Computed values

At the r2SCAN level, Rh on Hf's site in monoclinic HfO2 in P21/c (net spin 1 μB at charge -2 and 0 μB at charge -3, in a metastable form at charge -2) shows a mass-weighted lattice relaxation ΔQ between the -2 and -3 charge states of 2.75 amu^½ Å and a maximum displacement of any atom between the q = -2 and q = -3 geometries of 0.22 Å.